DFT results

r²SCAN run on MnRhCuGa (space group #216) finished: net spin moment = 0.00 μB/atom
r²SCAN run on Ba3MgPt2O9 (space group #164) finished: net spin moment = 0.13 μB/atom
r²SCAN run on UGe2 (uranium digermanide) (space group #65) finished: net spin moment = 0.00 μB/atom [expt.: saturation moment per atom 0.493 μB (orthorhombic, ordered moment)]
r2SCAN+rVV10 run on CeInTe2 (space group #166) finished: net spin moment = 0.00 μB/atom
r2SCAN+rVV10 run on KRhH2Cl8 (space group #2) finished: net spin moment = 0.00 μB/atom
r²SCAN run on EuPd3Al2 (space group #191) finished: net spin moment = 1.18 μB/atom
r²SCAN run on Cs2RuTe3O12 (space group #166) finished: net spin moment = 0.00 μB/atom
r2SCAN+rVV10 run on AmOBr3 (space group #12) finished: net spin moment = 0.80 μB/atom
r2SCAN+U run on UPu4O10 (space group #87) finished: net spin moment = 1.20 μB/atom
r²SCAN run on Sr3Th2UN6 (space group #12) finished: net spin moment = 0.00 μB/atom
r²SCAN run on semi-Heusler copper manganese antimonide finished: net spin moment = 0.00 μB/atom
r2SCAN+rVV10 run on Bi2MnS4 (space group #227) finished: net spin moment = 0.00 μB/atom
r2SCAN+U+rVV10 run on KFe2VCl8 (space group #2) finished: net spin moment = 0.00 μB/atom
r²SCAN run on HfCo6As4 (space group #187) finished: net spin moment = 0.00 μB/atom
r²SCAN run on Mo2Mn5SiB2 (space group P4/mbm) finished: net spin moment = 0.00 μB/atom
r2SCAN+U run on CsK2NpO4 (space group #12) finished: net spin moment = 0.25 μB/atom
r²SCAN run on Sr3U4N9 (space group #146) finished: net spin moment = 0.06 μB/atom
r²SCAN run on EuPd2As2 (space group #139) finished: net spin moment = 0.00 μB/atom
r²SCAN run on Ce2NpTaN6 (space group P21/c) finished: net spin moment = 0.20 μB/atom
r2SCAN+rVV10 run on Rb3PdBr6 (space group #14) finished: net spin moment = 0.00 μB/atom
r²SCAN run on YNi2Al2 (space group #139) finished: net spin moment = 0.06 μB/atom
r²SCAN run on LiCeCuCl6 (space group P-1) finished: net spin moment = 0.00 μB/atom
r2SCAN+rVV10 run on NpSe3 (space group P21/m) finished: net spin moment = 0.00 μB/atom
r2SCAN+U run on BiCrOsO6 (space group #163) finished: net spin moment = 0.00 μB/atom
r²SCAN run on Fe6RhPt (space group P4/mmm) finished: net spin moment = 2.38 μB/atom
r²SCAN run on V10Ga6C (space group #162) finished: net spin moment = 0.03 μB/atom
r2SCAN+rVV10 run on C12H12CuN10O2 (space group #14) finished: net spin moment = 0.03 μB/atom
r2SCAN+rVV10 run on CuN4H12I4 (space group C2/m) finished: net spin moment = 0.05 μB/atom
r²SCAN run on Hf2NiPt9 (space group P4/mmm) finished: net spin moment = 0.00 μB/atom
r2SCAN+rVV10 run on CeHBr (space group #166) finished: net spin moment = 0.00 μB/atom
r²SCAN run on CrFe4Pt (space group F-43m) finished: net spin moment = 1.22 μB/atom
r²SCAN run on La5Ni2Al (space group #140) finished: net spin moment = 0.04 μB/atom